bixbyite In2O3 in Ia-3, vacancy of In next to interstitial H, charge -2, C1 symmetry by HSE06 at r2SCAN's lattice → d(H–O) at the defect 0.983 angstrom, H...O separation between the hydrogen of the defect and the closest acceptor it points towards 1.962 angstrom
WSi<sub>2</sub> in I4/mmm, tetragonal, C11b structure, under a constant hydrostatic pressure of 8 GPa, in tension along [100], other stresses relaxed, stress and strain counted from the hydrostatic state by GGA-PBEsol (remark: past the first instability in r2SCAN) → Cauchy stress at 13.8% tensile strain 39.5 GPa, Cauchy stress at 14.4% tensile strain 39.6 GPa, Cauchy stress at 15% tensile strain 39.6 GPa, Cauchy stress at 15.6% tensile strain 38.5 GPa, Cauchy stress at 16.2% tensile strain 37.2 GPa, Cauchy stress at 17.5% tensile strain 33.4 GPa
planar-constrained hexagonal h-Zn<sub>0.67</sub>Mg<sub>0.33</sub>O doped with Y on 8.33% of cation sites and charge-balanced by 4.17% cation vacancies, stress-free, one quasi-random Zn26Mg16Y4O48 cell by r2SCAN+rVV10 (remark: the same calculation in HSE06 missed its lab check) → computed energy band gap (counting any defect levels) 1.86 eV
Heusler MgNi<sub>2</sub>In by r²SCAN (remark: not checked against measurements) → λ<sub>ep</sub> 0.254, transport electron-phonon coupling constant λ<sub>tr</sub> 0.276, ω<sub>log</sub> 11.9 meV
amorphous In-Ga-Zn oxide (In:Ga:Zn = 1:3:6), Zn atom (with a share of the trapped electrons; neighbours O at 1.90, 2.00 and 2.01 Å; nearest metal In at 2.60 Å; 2.64 Å from the defect) at interstitial H (charge -1; as a hydroxyl; nearest metals Zn at 2.4 Å, Ga at 2.4 Å, Zn at 2.6 Å, Ga at 2.9 Å and Zn at 3.2 Å) by r²SCAN (remark: not checked against measurements; a learned potential made the glass; it may ionize in a larger cell; metals trap two of the electrons, and in HSE06 such forms are almost never as stable as charge +1; without the cell's charged background, about 0.2 eV higher per unit of positive charge; with the core hole its sign may differ) → initial-state chemical shift of the Zn 1s binding energy from its mean in the defect-free film 0.37 eV, initial-state contribution to the Zn 1s binding energy shift, referenced to the same atom with no defect present 0.38 eV
Pt<sub>2</sub>Al<sub>3</sub> in P-3m1, trigonal, Vac<sub>Al</sub>, the 1a Al site by PBEsol + dilute-defect thermodynamics (remark: not checked against measurements) → low-T effective defect formation energy, E<sub>f</sub>^eff, for the on-stoichiometry crystal 1.86 eV
Mo in Im-3m, Ge on Mo's site at the top of the slip by 1/2[1-11] on (110) by r²SCAN → Q<sub>Bader</sub>(Ge), site nearest the fault plane -0.60 e, nearest-neighbour distance of Ge at the site closest to the fault plane 2.698 angstrom, Q<sub>Bader</sub>(Ge), far from the fault -0.57 e, shortest bond length of Ge in the bulk-like region away from the fault 2.754 angstrom, defect relaxation volume away from the fault, in the bulk-like region -1.5 Å3
gaseous Ga3(NMe2)3H6 in the saturated vapor over solid Ga3(NMe2)3H6, molecular crystal, space group P21/c, 4 formula units per primitive cell by rev-vdW-DF2 (remark: this method missed its lab check on differences between like compounds; melting and decomposition are ignored; this method overstates metal-organics' vapor pressures, on average over tenfold; this functional's sublimation energies depend on the pseudopotentials) → mole fraction in the saturated vapor at a total pressure of 1 Torr 1
amorphous Si3N4 with 4.3 NH2 and 4.3 NH per nm², reaction N-H* + HfCl4 → N-HfCl3* + HCl at a full inhibitor layer of HCOOH (bound by HCOOH + NH2* → CHO2* + NH3; 4.3 per nm²), 1.16 nm² cell, gas at 10 Pa by transition-state theory on r2SCAN+rVV10 (remark: not checked against measurements; its edge-sharing tetrahedra may be unusually reactive; one patch of a glass that a learned potential made; the slab has a lower form; with estimated vibrations) → Arrhenius activation energy at 250 °C, relative to the adsorbed state 1.88 eV, log10 of the attempt frequency for reaction from the adsorbed state in s⁻¹ at 250 °C 13.1, decadic logarithm of the rate coefficient in s⁻¹ for reaction out of the adsorbed state at 250 °C -5.0, log10 of the reaction probability per impingement at T = 250 °C -6.2
β-ZrF<sub>4</sub> (100) surface, reaction Zr(NH2)4* → Zr vacancy + Zr(NH2)4(g) at a top Zr atom (originally bonded to 6 F), 1.54 nm² cell by rev-vdW-DF2//r2SCAN+rVV10 (remark: not checked against measurements; a state may be metastable) → ΔE<sub>des</sub> of the etch product 3.72 eV
bare Cu(111), surface Cu atom (bonded to 9 Cu, and to F of the adsorbate; level with the adsorbate-free surface's top heavy atom; one of 3 alike) beside intact adsorbed MoF6, coverage 1.14 per nm² by r2SCAN ΔSCF on r2SCAN+rVV10 geometries (remark: its lab check passed, but had no case like this) → Cu 2p3/2 core-electron binding energy (CEBE) from E<sub>F</sub> on a scale anchored to one measured line 932.43 eV, ΔBE(Cu 2p3/2) vs. the substrate peak -0.37 eV, Cu 2p3/2 XPS shift due to initial-state effects, measured from the substrate's own peak -0.42 eV, relaxation contribution to the Cu 2p3/2 chemical shift with respect to the substrate peak 0.05 eV
ZnS in F-43m, cubic, (111) nanotwin three interplanar spacings thick, both faces together, repeated every 56 Å by HSE06 on r2SCAN geometries (remark: not checked against measurements) → computed E<sub>g</sub> without the fault 3.376 eV
a shorted capacitor of wurtzite Al0.67Sc0.33N (0001) between Ti-ended TiN(111) electrodes, 12 cation planes thick, ordered alloy with zigzag chains of the rarer cation, rock-salt TiN strained to fit the film, abrupt single-domain model by r2SCAN+rVV10 (remark: not checked against measurements; the electrode is strained by up to 5.6%) → fraction of the bulk out-of-plane polarization retained at the center of the film 104 %
NH<sub>2</sub>NH* → NH<sub>2</sub>N* + H* on Ru(10-11) by RPBE//rev-vdW-DF2 (remark: not checked against measurements) → reaction energy at infinite separation of the adsorbed species -0.08 eV
Sc in P6<sub>3</sub>/mmc, hexagonal, glide on (10-11) with slip vector 1/3[-12-10] by r²SCAN → slip vector magnitude 3.329 angstrom
melt-quenched amorphous InGaZnO<sub>4</sub> (quench rate 3 K/ps), O atom (bonded to 1 In, 1 Ga and 1 Zn; 3.43 Å from the defect) at interstitial H (charge -1; as a hydroxyl; nearest metals Zn at 2.5 Å, Zn at 2.6 Å, Ga at 2.7 Å, Zn at 2.8 Å and Ga at 3.2 Å) by HSE06 on r2SCAN geometries (remark: such values missed their lab check; a learned potential made the glass; metals trap two of the electrons, and in HSE06 such forms are almost never as stable as charge +1; includes a lasting rearrangement of the glass) → ¹⁷O NMR quadrupolar coupling parameter C_Q 5.06 MHz
bare wurtzite ZnO(10-10), ordered monolayer of the thiol C18H38S (R-SH → RS* + H*, R = octadecyl, H* on a surface anion), 4.47 molecules per nm², 3 per cell by r2SCAN+rVV10 on rev-vdW-DF2 geometries (remark: this kind of calculation missed its lab check; such changes were mostly too negative) → ΔΦ (vacuum level shift, no band bending) -0.53 eV
ZrAu<sub>3</sub> in Pmmn, orthorhombic, with the a axis shorter than b by r²SCAN (remark: not checked against measurements) → open-sheet share of the Fermi surface area 95 %, closed electron pockets, proportion of FS area 5 %
gaseous TaCl2(NH2)⁺, doublet, cation of: amidodichlorotantalum by ωB97X-D3(BJ) → Ta partial atomic charge (Hirshfeld) 0.85 e, Hirshfeld charge per Cl atom 0.02 e, Hirshfeld charge on the NH2 ligand 0.11 e, Hirshfeld ρ<sub>s</sub>(Ta) 0.99, Hirshfeld spin population on each Cl atom 0.01, Hirshfeld spin population of the amido group -0.01
interstitial hydrogen near the interface between amorphous SiO<sub>2</sub> and the underlying amorphous InGaZnO<sub>4</sub>, 1.5 Å into the amorphous SiO2 from interface 1, bonded to 1 O at charge +1, bonded to 1 In + 1 Zn at charge -1 by r²SCAN (remark: one site in one model; one charge is only metastable; not converged with the cell's size; its depth differs with its charge; the same calculation in HSE06 missed its lab check) → (+1/-1) charge transition level above the a-InGaZnO<sub>4</sub> VBM 3.27 eV
Ir adatom on fcc Ir(110), ideal cut by GGA-PBEsol (remark: the same calculation in r2SCAN missed its lab check) → E<sub>m</sub> (∥ [-110]) 1.07 eV, activation energy for diffusion parallel to [-110] (sum of formation and migration energies) 1.78 eV, energy barrier to migration at right angles to [-110] 1.07 eV, activation energy Q for diffusion across the [-110] direction, including formation and migration 1.78 eV
SiClI<sub>3</sub>_ads → SiI<sub>3</sub>_ads + Cl_ads on silicon-terminated TiSi<sub>2</sub>(111) with the C54 structure by rev-vdW-DF2 (remark: not checked against measurements) → reaction energy at infinite separation of the adsorbed species -0.97 eV
amorphous indium gallium oxide (In:Ga = 1:5 in atomic ratio) with interstitial fluorine, at a site where it rests at charge -1 as a fluoride ion, with F bonded to Ga at 1.98 Å, Ga at 2.04 Å, Fermi level at the conduction band minimum, against ½F2 by HSE (remark: a learned potential made the glass; not checked against measurements; one site in one model) → formation energy at charge -1 -3.17 eV
gas-phase abstraction TiCpCl3 + CH3 → TiCpCl2 + CH3Cl by r2SCAN-D4//ωB97X-D3(BJ) (remark: the same calculation in ωB97M-V missed its lab check on transition metals' reaction enthalpies) → reaction enthalpy ΔH<sub>r</sub> (298 K) 36.7 kJ mol⁻¹